crystal  method  ground-state spin multiplicity
gaseous CrI  ωB97M-V//PBE0-D3(BJ)  6